DFT results

Task: estimate the hybrid DFT (HSE06) result for the (110) surface of GdHg (Pm-3m) (7.8 Å film) (remark: doubtful: it includes the strain energy of another functional's geometry).
Answer: surface energy σ 0.91 J/m2

Q: What does HSEsol give for Ni7GaP2 (I4/mmm)?
A: The density of states within about 0.4 eV of the Fermi energy is 0.298 states/eV per atom.

Task: estimate the DFT (r2SCAN) result for GaIn3P2Sb2 (11-20) (R3m, rhombohedral) (8.6 Å thin film).
Answer: conduction band minimum below the vacuum level 3.78 eV

Task: estimate the DFT-PBEsol result for AuLaAs (P6_3/mmc, hexagonal).
Answer: density of states within about 0.2 eV of the Fermi energy 0.869 states/eV per atom, modulus of rigidity (Hill average) 41.93 GPa, Hill-averaged Young's modulus 109.4 GPa, elastic stiffness c11 171.5 GPa, elastic stiffness c12 82.63 GPa and elastic stiffness c13 64.24 GPa

Q: What does hybrid DFT (HSE06) give for GaSc3O (110) (Cmcm, orthorhombic) (12.7 Å thin film)?
A: The density of states within about 0.2 eV of the Fermi energy is 0.484 states/eV per atom.

Q: What does LAK give for SnAuAs (100) (C2, monoclinic) (10.0 Å thin film)?
A: The calculated band-gap energy is 0.00 eV.

Task: estimate the MACE-MPA-0 (machine-learned potential) result for a neutral Hf-on-In antisite in HfTi2In (P4/mmm) (32-atom cell, from the pure elements).
Answer: energy of formation 0.75 eV

Q: What does SOGGA give for a bismuth-for-tellurium substitution (BiTe) in stannite CdCu2SiTe4 (on 1 of 16 sublattice sites) (remark: doubtful: it includes the strain energy of another functional's geometry)?
A: The substitutional energy is 1.18 eV.

Task: estimate the r²SCAN+D3(BJ) result for LaRbSe2 (11-20) (R-3m, rhombohedral) (4.4 Å thin film).
Answer: conduction band minimum below the vacuum level 1.81 eV

Task: estimate the hybrid DFT (HSE06) result for RuMnLaP2 (I-4m2, tetragonal).
Answer: density of states within about 0.4 eV of the Fermi energy 0.446 states/eV per atom

Task: estimate the revTPSS result for SnCdCl6 (R-3, rhombohedral).
Answer: average electron effective mass 0.50 mₑ

Task: estimate the DFT-PBEsol result for Cr2Ca2O5 (Cm, monoclinic) (remark: not the ground state; doubtful: it relaxed to a cell whose proportions differ from the given one's by over 8%).
Answer: density of states within about 0.4 eV of the Fermi energy 0.351 states/eV per atom, near-EF spin polarization 97.68 % and max. atomic spin moment ms 2.392 μB

Q: What does DFT (r2SCAN) give for Ru2SrO6 (10-11) (P-31m, trigonal) (13.5 Å thin film)?
A: The surface energy σ is 0.63 J/m2.

Task: estimate the DFT (r2SCAN) result for GaZnNi2Sc4 (10-10) (R-3m, rhombohedral) (6.6 Å thin film).
Answer: vacuum work function 3.34 eV

Task: estimate the DFT (r2SCAN) result for a (110)-oriented slab of CdSiSb2 (~9 Å thick, indexed on the ordered crystal's axes).
Answer: conduction band minimum below the vacuum level 4.49 eV

Q: What does rVV10 give for a 2D sheet of GaInS2Se (Cmc2_1, orthorhombic) (layer number N = 1)?
A: The calculated band-gap energy is 1.67 eV.